Relaxed structures from a DFT study of Zn on Ga's site at the P core of the Lomer edge dislocation in GaP (F-43m)

They can include metastable forms and reference structures, such as a clean host or a free molecule. Learned potentials proposed many of the starting structures, and made any amorphous part.

The defect in the dipole's cell (Ga279P280Zn, net moment 1 μB), relaxed in r2SCAN:
560
Lattice="19.1433 -19.3605 -1.9294 19.1434 19.3605 1.9258 0 0 15.4207" pbc="T T T"
Ga 19.164 -17.298 -0.006
P 17.368 -15.856 -0.001
P 21.183 -15.917 -0.003
Ga 19.66 -11.769 -0.004
Ga 23.498 -11.806 -0.004
Ga 15.91 -11.673 -0.004
Ga 12.147 -11.508 -0.004
P 25.495 -10.459 -0.003
P 21.598 -10.388 -0.004
P 10.208 -10.252 -0.001
P 14.078 -10.259 -0.004
P 17.82 -10.334 -0.004
Ga 8.286 -6.416 0.002
Ga 12.124 -6.416 -0.004
Ga 15.88 -6.305 -0.006
Ga 19.604 -6.222 -0.004
Ga 23.464 -6.205 -0.003
Ga 27.397 -6.12 -0.003
Ga 31.321 -6.124 -0.002
P 10.206 -5.168 -0.001
P 6.456 -5.02 0.004
P 13.956 -5.019 -0.006
P 17.666 -4.839 -0.004
P 21.478 -4.827 -0.003
P 25.367 -4.769 -0.003
P 33.338 -4.77 -0.003
P 29.359 -4.653 -0.004
Ga 8.988 -1.197 0.001
Ga 11.42 -1.199 -0.001
Ga 5.314 -0.789 0.001
Ga 15.099 -0.79 -0.003
Ga 1.46 -0.71 0
Ga 18.955 -0.713 -0.002
Ga 22.843 -0.667 -0.002
Ga 26.811 -0.564 -0.003
Zn 31.921 -0.602 -0.003
Ga 35.843 -0.647 -0.004
P 18.776 -18.645 1.923
Ga 21.396 -14.551 1.924
Ga 17.585 -14.505 1.924
P 23.408 -13.204 1.923
P 19.544 -13.134 1.925
P 15.833 -12.995 1.924
Ga 10.207 -8.963 1.926
Ga 14.073 -8.968 1.923
Ga 17.829 -8.995 1.923
Ga 21.607 -8.998 1.924
Ga 25.492 -9.025 1.924
P 8.27 -7.704 1.929
P 12.144 -7.703 1.924
P 15.948 -7.62 1.922
P 19.695 -7.59 1.924
P 23.537 -7.612 1.924
P 27.421 -7.565 1.924
Ga 10.202 -3.893 1.927
Ga 6.561 -3.712 1.932
Ga 13.847 -3.71 1.921
Ga 17.477 -3.483 1.923
Ga 21.299 -3.451 1.924
Ga 25.247 -3.365 1.923
Ga 33.438 -3.368 1.933
Ga 29.409 -3.22 1.936
P 8.452 -2.436 1.928
P 11.956 -2.438 1.928
P 4.906 -2.126 1.929
P 15.505 -2.127 1.925
P 19.293 -2.063 1.925
P 23.155 -2.031 1.924
P 35.537 -2.032 1.919
P 27.174 -1.928 1.922
P 31.536 -1.934 1.921
Ga 7.859 1.829 1.927
Ga 12.552 1.827 1.927
Ga 3.882 2.015 1.927
Ga 16.531 2.013 1.927
Ga 20.393 2.06 1.926
Ga 24.18 2.121 1.924
Ga 34.536 2.117 1.896
Ga 27.698 2.586 1.923
Ga 30.994 2.556 1.885
P 10.208 2.98 1.927
P 5.992 3.327 1.925
P 14.422 3.323 1.929
P 18.375 3.441 1.927
P 22.195 3.495 1.927
P 25.755 3.781 1.929
P 32.939 3.764 1.922
P 29.356 4.124 1.928
Ga 8.271 7.414 1.927
Ga 12.145 7.414 1.927
Ga 16.061 7.552 1.928
Ga 19.899 7.589 1.928
Ga 23.646 7.693 1.928
Ga 27.412 7.855 1.926
P 10.208 8.878 1.927
P 14.065 8.899 1.927
P 17.961 8.968 1.929
P 21.736 9.028 1.928
P 25.48 9.102 1.928
Ga 19.95 13.141 1.928
Ga 23.675 13.055 1.93
Ga 16.093 13.156 1.927
P 18.078 14.534 1.927
P 21.89 14.521 1.928
Ga 15.879 -6.305 3.849
P 13.955 -5.019 3.85
Ga 35.849 -0.669 3.843
Ga 26.798 -0.577 3.845
Ga 31.897 -0.603 3.835
P 34.031 0.789 3.839
P 28.233 1.301 3.849
P 30.474 1.294 3.842
Ga 33.039 5.085 3.843
Ga 19.159 -17.302 3.85
P 17.358 -15.866 3.85
P 21.178 -15.919 3.851
Ga 19.659 -11.77 3.852
Ga 23.497 -11.807 3.851
Ga 15.909 -11.672 3.85
Ga 12.148 -11.506 3.852
P 25.494 -10.46 3.851
P 21.597 -10.388 3.851
P 10.208 -10.251 3.854
P 14.079 -10.257 3.851
P 17.82 -10.334 3.851
Ga 8.286 -6.416 3.857
Ga 12.124 -6.415 3.851
Ga 19.603 -6.222 3.851
Ga 23.462 -6.207 3.851
Ga 27.388 -6.13 3.854
Ga 31.321 -6.132 3.856
P 10.206 -5.168 3.855
P 6.456 -5.02 3.859
P 17.665 -4.839 3.851
P 21.477 -4.827 3.852
P 25.364 -4.77 3.85
P 33.344 -4.782 3.856
P 29.35 -4.67 3.855
Ga 8.987 -1.197 3.856
Ga 11.419 -1.198 3.855
Ga 5.31 -0.789 3.856
Ga 15.099 -0.79 3.852
Ga 1.453 -0.712 3.853
Ga 18.956 -0.713 3.852
Ga 22.842 -0.669 3.851
P 7.42 0.508 3.854
P 12.991 0.505 3.855
P 3.51 0.668 3.854
P 16.901 0.666 3.854
P 20.777 0.715 3.853
P 24.664 0.788 3.852
Ga 10.207 4.45 3.855
Ga 6.153 4.713 3.853
Ga 14.26 4.71 3.856
Ga 18.161 4.807 3.855
Ga 21.976 4.853 3.854
Ga 25.658 5.098 3.855
Ga 29.352 5.368 3.851
P 8.249 5.966 3.854
P 12.166 5.965 3.855
P 16.15 6.153 3.856
P 20.015 6.221 3.855
P 23.72 6.371 3.856
P 27.418 6.577 3.855
P 31.285 6.575 3.852
Ga 10.21 10.326 3.855
Ga 14.07 10.334 3.855
Ga 17.952 10.36 3.856
Ga 21.727 10.367 3.856
Ga 25.483 10.394 3.856
P 16.023 11.745 3.854
P 23.608 11.74 3.857
P 12.14 11.792 3.854
P 19.861 11.77 3.855
Ga 18.249 15.915 3.853
Ga 22.076 15.879 3.855
P 20.261 17.298 3.852
P 18.777 -18.645 5.781
Ga 21.393 -14.553 5.779
Ga 17.579 -14.511 5.779
P 23.406 -13.205 5.778
P 19.54 -13.138 5.779
P 15.834 -12.993 5.779
Ga 10.207 -8.962 5.782
Ga 14.073 -8.967 5.778
Ga 17.828 -8.995 5.778
Ga 21.606 -8.998 5.778
Ga 25.489 -9.029 5.78
P 8.27 -7.703 5.785
P 12.144 -7.703 5.779
P 15.949 -7.619 5.778
P 19.695 -7.59 5.779
P 23.536 -7.613 5.779
P 27.418 -7.571 5.78
Ga 10.201 -3.892 5.782
Ga 6.561 -3.711 5.788
Ga 13.847 -3.71 5.777
Ga 17.477 -3.483 5.779
Ga 21.297 -3.452 5.779
Ga 25.237 -3.372 5.778
Ga 33.467 -3.378 5.778
Ga 29.362 -3.234 5.779
P 8.451 -2.436 5.783
P 11.955 -2.438 5.783
P 4.906 -2.126 5.784
P 15.505 -2.127 5.78
P 19.293 -2.063 5.78
P 23.153 -2.031 5.78
P 35.545 -2.032 5.777
P 27.161 -1.927 5.778
P 31.544 -1.93 5.785
Ga 7.856 1.829 5.782
Ga 12.552 1.827 5.782
Ga 3.878 2.014 5.782
Ga 16.532 2.012 5.782
Ga 20.394 2.059 5.781
Ga 24.181 2.119 5.78
Ga 34.518 2.111 5.768
Ga 27.704 2.575 5.777
Ga 31 2.569 5.77
P 10.207 2.979 5.782
P 5.989 3.326 5.78
P 14.423 3.323 5.783
P 18.376 3.44 5.782
P 22.197 3.494 5.782
P 25.76 3.775 5.781
P 32.941 3.772 5.777
P 29.353 4.123 5.779
Ga 8.27 7.413 5.782
Ga 12.145 7.413 5.782
Ga 16.061 7.551 5.783
Ga 19.899 7.589 5.783
Ga 23.646 7.693 5.784
Ga 27.412 7.856 5.782
P 10.208 8.877 5.782
P 14.065 8.898 5.782
P 17.962 8.968 5.783
P 21.735 9.028 5.784
P 25.479 9.103 5.784
Ga 16.1 13.147 5.785
Ga 19.952 13.14 5.783
Ga 23.675 13.055 5.785
P 18.079 14.534 5.781
P 21.89 14.522 5.783
Ga 19.159 -17.302 7.711
P 17.358 -15.866 7.709
P 21.178 -15.918 7.707
Ga 19.659 -11.77 7.705
Ga 23.495 -11.808 7.706
Ga 15.909 -11.673 7.708
Ga 12.148 -11.506 7.708
P 25.493 -10.462 7.707
P 21.596 -10.388 7.705
P 10.208 -10.251 7.709
P 14.079 -10.258 7.706
P 17.819 -10.334 7.706
Ga 8.286 -6.416 7.713
Ga 12.124 -6.415 7.706
Ga 15.879 -6.305 7.705
Ga 19.603 -6.222 7.706
Ga 23.46 -6.208 7.707
Ga 27.385 -6.132 7.707
Ga 31.321 -6.134 7.708
P 10.206 -5.168 7.71
P 6.456 -5.02 7.715
P 13.955 -5.019 7.705
P 17.665 -4.839 7.706
P 21.476 -4.827 7.707
P 25.362 -4.771 7.707
P 33.342 -4.777 7.708
P 29.351 -4.665 7.707
Ga 8.987 -1.197 7.711
Ga 11.418 -1.197 7.71
Ga 5.31 -0.789 7.712
Ga 15.099 -0.79 7.707
Ga 1.454 -0.713 7.711
Ga 18.956 -0.714 7.708
Ga 22.842 -0.67 7.708
Ga 35.855 -0.672 7.707
Ga 26.794 -0.578 7.708
Ga 31.912 -0.581 7.707
P 7.419 0.508 7.709
P 12.991 0.505 7.71
P 3.509 0.668 7.71
P 16.901 0.667 7.709
P 20.777 0.715 7.709
P 24.664 0.788 7.709
P 34.036 0.789 7.706
P 28.232 1.299 7.708
P 30.473 1.298 7.707
Ga 10.207 4.449 7.709
Ga 6.152 4.712 7.708
Ga 14.26 4.709 7.711
Ga 18.162 4.807 7.71
Ga 21.977 4.852 7.71
Ga 25.661 5.094 7.709
Ga 33.041 5.088 7.706
Ga 29.353 5.365 7.707
P 8.247 5.964 7.709
P 12.166 5.963 7.71
P 16.15 6.152 7.711
P 20.017 6.22 7.71
P 23.723 6.369 7.71
P 27.42 6.575 7.708
P 31.284 6.575 7.706
Ga 10.208 10.322 7.71
Ga 14.071 10.33 7.711
Ga 17.954 10.357 7.712
Ga 21.727 10.368 7.711
Ga 25.483 10.395 7.711
P 16.025 11.74 7.712
P 23.608 11.741 7.712
P 12.14 11.787 7.711
P 19.861 11.77 7.711
Ga 18.257 15.909 7.708
Ga 22.077 15.879 7.711
P 20.261 17.298 7.708
P 18.776 -18.645 9.639
Ga 21.395 -14.552 9.635
Ga 17.584 -14.505 9.635
P 23.408 -13.204 9.634
P 19.544 -13.134 9.633
P 15.832 -12.995 9.635
Ga 10.207 -8.963 9.637
Ga 14.073 -8.968 9.634
Ga 17.828 -8.995 9.634
Ga 21.606 -8.999 9.633
Ga 25.489 -9.029 9.634
P 8.271 -7.704 9.64
P 12.144 -7.703 9.634
P 15.948 -7.62 9.633
P 19.695 -7.59 9.634
P 23.536 -7.613 9.635
P 27.418 -7.571 9.634
Ga 10.202 -3.892 9.637
Ga 6.561 -3.711 9.643
Ga 13.847 -3.71 9.632
Ga 17.477 -3.483 9.634
Ga 21.297 -3.452 9.635
Ga 25.237 -3.372 9.636
Ga 33.467 -3.379 9.637
Ga 29.362 -3.233 9.635
P 8.451 -2.436 9.638
P 11.955 -2.437 9.638
P 4.906 -2.126 9.64
P 15.505 -2.127 9.635
P 19.293 -2.063 9.636
P 23.153 -2.031 9.636
P 35.545 -2.032 9.637
P 27.161 -1.928 9.637
P 31.544 -1.93 9.629
Ga 7.856 1.829 9.637
Ga 12.552 1.827 9.638
Ga 3.878 2.014 9.638
Ga 16.532 2.012 9.637
Ga 20.394 2.059 9.637
Ga 24.181 2.118 9.638
Ga 34.517 2.111 9.645
Ga 27.704 2.575 9.639
Ga 31 2.569 9.644
P 10.207 2.979 9.637
P 5.988 3.326 9.636
P 14.423 3.323 9.639
P 18.376 3.44 9.638
P 22.197 3.494 9.637
P 25.76 3.775 9.636
P 32.941 3.772 9.636
P 29.353 4.123 9.635
Ga 8.27 7.412 9.636
Ga 12.145 7.411 9.637
Ga 16.062 7.549 9.638
Ga 19.9 7.587 9.638
Ga 23.646 7.693 9.637
Ga 27.412 7.856 9.635
P 10.207 8.874 9.637
P 14.065 8.895 9.638
P 17.963 8.965 9.639
P 21.736 9.028 9.638
P 25.48 9.103 9.637
Ga 16.1 13.148 9.638
Ga 19.952 13.139 9.638
Ga 23.675 13.056 9.64
P 18.08 14.534 9.637
P 21.89 14.522 9.639
Ga 19.163 -17.298 11.566
P 17.367 -15.857 11.56
P 21.183 -15.917 11.562
Ga 19.66 -11.769 11.561
Ga 23.497 -11.807 11.562
Ga 15.91 -11.673 11.563
Ga 12.147 -11.508 11.564
P 25.495 -10.46 11.563
P 21.598 -10.388 11.561
P 10.208 -10.252 11.564
P 14.078 -10.259 11.561
P 17.82 -10.334 11.561
Ga 8.286 -6.416 11.568
Ga 12.124 -6.416 11.561
Ga 15.879 -6.305 11.56
Ga 19.603 -6.222 11.562
Ga 23.462 -6.207 11.563
Ga 27.388 -6.13 11.56
Ga 31.321 -6.132 11.559
P 10.206 -5.168 11.565
P 6.456 -5.02 11.57
P 13.955 -5.02 11.56
P 17.665 -4.839 11.561
P 21.477 -4.827 11.563
P 25.364 -4.771 11.564
P 33.345 -4.783 11.56
P 29.349 -4.67 11.559
Ga 8.987 -1.196 11.566
Ga 11.419 -1.197 11.565
Ga 5.31 -0.789 11.567
Ga 15.099 -0.79 11.563
Ga 1.453 -0.712 11.568
Ga 18.956 -0.713 11.564
Ga 22.843 -0.669 11.565
Ga 35.848 -0.669 11.571
Ga 26.798 -0.577 11.571
Ga 31.896 -0.604 11.579
P 7.42 0.508 11.565
P 12.991 0.505 11.566
P 3.51 0.668 11.566
P 16.901 0.667 11.565
P 20.777 0.715 11.564
P 24.664 0.788 11.565
P 34.03 0.789 11.574
P 28.234 1.301 11.567
P 30.475 1.294 11.572
Ga 10.207 4.45 11.565
Ga 6.153 4.712 11.563
Ga 14.26 4.709 11.566
Ga 18.162 4.807 11.565
Ga 21.976 4.853 11.565
Ga 25.658 5.098 11.562
Ga 33.038 5.085 11.57
Ga 29.352 5.368 11.563
P 8.248 5.965 11.565
P 12.166 5.964 11.566
P 16.15 6.152 11.567
P 20.016 6.221 11.566
P 23.72 6.371 11.564
P 27.419 6.577 11.562
P 31.285 6.575 11.561
Ga 10.208 10.321 11.564
Ga 14.071 10.33 11.564
Ga 17.954 10.357 11.565
Ga 21.727 10.367 11.566
Ga 25.483 10.393 11.566
P 16.025 11.74 11.564
P 23.608 11.74 11.567
P 12.14 11.787 11.563
P 19.861 11.77 11.566
Ga 18.256 15.909 11.566
Ga 22.076 15.879 11.567
P 20.261 17.298 11.565
P 18.788 -18.644 13.491
Ga 21.397 -14.551 13.49
Ga 17.586 -14.505 13.49
P 23.409 -13.203 13.489
P 19.545 -13.133 13.489
P 15.834 -12.994 13.49
Ga 10.207 -8.964 13.492
Ga 14.073 -8.968 13.489
Ga 17.829 -8.995 13.489
Ga 21.607 -8.998 13.489
Ga 25.492 -9.025 13.49
P 8.27 -7.704 13.495
P 12.144 -7.704 13.489
P 15.948 -7.62 13.488
P 19.696 -7.59 13.489
P 23.537 -7.612 13.49
P 27.421 -7.566 13.491
Ga 10.202 -3.893 13.492
Ga 6.561 -3.712 13.498
Ga 13.847 -3.711 13.487
Ga 17.477 -3.483 13.489
Ga 21.299 -3.451 13.491
Ga 25.247 -3.365 13.492
Ga 33.437 -3.368 13.482
Ga 29.41 -3.221 13.477
P 8.451 -2.436 13.493
P 11.956 -2.438 13.493
P 4.906 -2.127 13.495
P 15.505 -2.127 13.49
P 19.293 -2.063 13.491
P 23.155 -2.031 13.492
P 35.536 -2.032 13.495
P 27.174 -1.929 13.492
P 31.536 -1.934 13.494
Ga 7.859 1.829 13.492
Ga 12.552 1.827 13.493
Ga 3.882 2.015 13.493
Ga 16.531 2.012 13.492
Ga 20.393 2.06 13.492
Ga 24.18 2.121 13.494
Ga 34.534 2.116 13.517
Ga 27.699 2.585 13.494
Ga 30.993 2.556 13.529
P 10.208 2.98 13.492
P 5.991 3.327 13.491
P 14.422 3.323 13.494
P 18.375 3.44 13.493
P 22.195 3.495 13.493
P 25.755 3.781 13.489
P 32.938 3.763 13.491
P 29.356 4.125 13.487
Ga 8.271 7.414 13.492
Ga 12.145 7.413 13.493
Ga 16.061 7.551 13.494
Ga 19.899 7.589 13.494
Ga 23.646 7.693 13.493
Ga 27.412 7.855 13.491
P 10.208 8.877 13.493
P 14.065 8.898 13.493
P 17.962 8.968 13.494
P 21.736 9.028 13.494
P 25.48 9.102 13.493
Ga 16.1 13.147 13.49
Ga 19.952 13.14 13.494
Ga 23.675 13.055 13.495
P 18.079 14.534 13.494
P 21.891 14.521 13.494
P 7.423 0.509 15.42
P 12.991 0.505 15.421
P 3.516 0.669 15.42
P 16.901 0.667 15.42
P 20.776 0.715 15.419
P 24.663 0.789 15.419
P 34.038 0.802 15.417
P 28.229 1.319 15.419
P 30.459 1.252 15.418
Ga 10.208 4.45 15.42
Ga 6.154 4.713 15.419
Ga 14.26 4.71 15.421
Ga 18.161 4.808 15.421
Ga 21.975 4.854 15.42
Ga 25.659 5.097 15.419
Ga 33.041 5.084 15.416
Ga 29.351 5.362 15.418
P 8.249 5.966 15.42
P 12.166 5.965 15.421
P 16.15 6.153 15.422
P 20.015 6.222 15.421
P 23.72 6.371 15.42
P 27.419 6.575 15.419
P 31.284 6.572 15.417
Ga 10.21 10.326 15.42
Ga 14.07 10.334 15.42
Ga 17.951 10.36 15.422
Ga 21.727 10.367 15.421
Ga 25.483 10.393 15.421
P 16.023 11.745 15.421
P 23.608 11.74 15.422
P 12.14 11.792 15.42
P 19.861 11.77 15.421
Ga 18.249 15.915 15.422
Ga 22.076 15.879 15.421
P 20.261 17.298 15.421
